Calculated properties

Q: What does PBEsol give for substitutional Si on Ni sites at the (111) twin boundary of MnP-type NiSi (one antisite per 1.14 nm² of boundary area) (remark: not checked against measurements)?
A: The segregation energy at the most stable site, relative to a substitutional site in bulk NiSi (negative = favorable segregation) is -1.43 eV.